DFT results

## ZnLa2Ca (space group P4/mmm, No. 123), neutral native lanthanum interstitial, supercell of 32 atoms
r2SCAN results
electronic density of states near the Fermi level (within about 0.4 eV): 1.097 states/eV per atom

## PdLa3 (space group Cmcm, No. 63), neutral lanthanum on the palladium site, supercell of 24 atoms
PBEsol results
electronic density of states near the Fermi level (within about 0.4 eV): 1.268 states/eV per atom

## Co5Fe11 (space group P4/mmm, No. 123)
LDA results
electronic density of states near the Fermi level (within about 0.4 eV): 0.839 states/eV per atom
spin polarization near the Fermi level: -28.20 %
highest spin magnetic moment among all atomic sites: 2.545 μ_B

## TaNb6C3N4 (space group Cm)
BEEF-vdW results
electronic density of states near the Fermi level (within about 0.4 eV): 0.487 states/eV per atom

## C40 TaSi2, antimony-for-tantalum substitution, Sb doping level: 16.7%
SG4 results
electronic density of states near the Fermi level (within about 0.4 eV): 0.273 states/eV per atom

## AlTaTi2C2 (space group P-3m1, No. 164), cadmium-for-aluminum substitution, Cd doping level: 12.5%
PBEsol results
electronic density of states near the Fermi level (within about 0.4 eV): 0.349 states/eV per atom

## WC-type MoC, indium-for-molybdenum substitution, 1-in-18 replacement
HSEsol results
electronic density of states near the Fermi level (within about 0.4 eV): 0.192 states/eV per atom

## Y6In2CO (space group Fm-3m)
PBEsol results
electronic density of states near the Fermi level (within about 0.4 eV): 0.396 states/eV per atom

## Ca2GaBi4 (space group I4/mmm), neutral Ca vacancy, 28-atom cell
r2SCAN+SOC results
electronic density of states near the Fermi level (within about 0.4 eV): 0.418 states/eV per atom

## W2N3 (space group P63/mmc, No. 194), fluorine-for-nitrogen substitution (3-fold site), 1-in-24 replacement
rVV10 results
electronic density of states near the Fermi level (within about 0.4 eV): 0.353 states/eV per atom

## Y6Si2SbTe3 (space group P-1), neutral Y vacancy (next to 3 Si and 3 Te), 36-atom cell
PBEsol results
electronic density of states near the Fermi level (within about 0.4 eV): 0.311 states/eV per atom

## Pd2ZrSi2 (space group I4/mmm, No. 139), neutral vacant zirconium site, supercell of 25 atoms
HISS results
electronic density of states near the Fermi level (within about 0.4 eV): 0.422 states/eV per atom

## WNbTa2C3 (space group R3m, No. 160), chromium-for-niobium substitution, 1-in-4 replacement
SCAN+rVV10 results
electronic density of states near the Fermi level (within about 0.4 eV): 0.380 states/eV per atom
spin polarization near the Fermi level: 3.94 %
total spin magnetic moment of the cell: 1.853 μ_B
highest spin magnetic moment among all atomic sites: 2.360 μ_B

## Zn11NiMg (space group P-1, No. 2), neutral interstitial oxygen, supercell of 26 atoms
PBEsol results
electronic density of states near the Fermi level (within about 0.4 eV): 0.284 states/eV per atom

## Zr14ReTe12 (space group I4/m)
HSE06 results
electronic density of states near the Fermi level (within about 0.4 eV): 0.467 states/eV per atom

## GaNi4Fe3 (space group I4/mmm, No. 139), neutral gallium on the iron site (next to 4 Ga and 8 Ni), supercell of 32 atoms
r2SCAN results
electronic density of states near the Fermi level (within about 0.4 eV): 0.594 states/eV per atom
spin polarization near the Fermi level: -47.22 %
total spin magnetic moment of the cell: 40.94 μ_B
highest spin magnetic moment among all atomic sites: 3.044 μ_B